Be2SiO4 (R-3), temperature: 300, bands: hse06, carriers: holes, doping: 19 by phonons at Γ and the response to a field (r2SCAN) → static relative permittivity supplied to AMSET 5.9, effective PO phonon energy ħω_PO 111 meV
GeO$_{6}$Pb$_{2}$Ti (I4mm), temperature: 300, bands: hse06, carriers: holes, doping: 19 by phonons at Γ and the response to a field (r2SCAN+rVV10) → static relative permittivity supplied to AMSET 41.0, effective PO phonon energy ħω_PO 55 meV
Be$_{4}$S$_{5}$Zn (P2$_{1}$) by phonons at Γ and the response to a field (r2SCAN) → static relative permittivity supplied to AMSET 7.5, effective PO phonon energy ħω_PO 60 meV
Li2ThSb2 (P-3m1), temperature: 600, carriers: holes, doping: 19 by phonons at Γ and the response to a field (r2SCAN+rVV10) → static relative permittivity supplied to AMSET 21.2, effective PO phonon energy ħω_PO 22 meV
Al$_{2}$MgSe$_{4}$ (R$\bar{3}$m) by phonons at Γ and the response to a field (r2SCAN+rVV10) → static relative permittivity supplied to AMSET 8.2, effective PO phonon energy ħω_PO 39 meV
wolframite InO$_{4}$Ta (P2/c), temperature: 300, bands: hse06, carriers: holes, doping: 19 by phonons at Γ and the response to a field (r2SCAN) → static relative permittivity supplied to AMSET 17.0, effective PO phonon energy ħω_PO 68 meV
MoSSe (P6$_{3}$mc), temperature: 300, bands: hse06, carriers: holes, doping: 19 by phonons at Γ and the response to a field (r2SCAN+rVV10) → static relative permittivity supplied to AMSET 12.6, effective PO phonon energy ħω_PO 34 meV
Ba$_{2}$O$_{6}$SnTi (Fm$\bar{3}$m), temperature: 600, bands: hse06, carriers: electrons, doping: 21 by phonons at Γ and the response to a field (r2SCAN) → static relative permittivity supplied to AMSET 29.8, effective PO phonon energy ħω_PO 73 meV
rock-salt AgI, temperature: 300, carriers: holes, doping: 19 by phonons at Γ and the response to a field (r2SCAN+rVV10) → static relative permittivity supplied to AMSET 15.2, effective PO phonon energy ħω_PO 13 meV
AsGa, temperature: 300, bands: hse06, carriers: electrons, doping: 19 by phonons at Γ and the response to a field (r2SCAN) → static relative permittivity supplied to AMSET 13.6, effective PO phonon energy ħω_PO 36 meV
Tm2O2S (P-3m1) by phonons at Γ and the response to a field (PBEsol) → static relative permittivity supplied to AMSET 13.3, effective PO phonon energy ħω_PO 55 meV
Cd$_{2}$CuLuSe$_{4}$ (P3m1), temperature: 300, carriers: electrons, doping: 19 by phonons at Γ and the response to a field (r2SCAN+rVV10) → static relative permittivity supplied to AMSET 12.4, effective PO phonon energy ħω_PO 23 meV